We ran LDA on hexagonal CsK2 in No. 194 and found that its volume is 74 Å³/atom.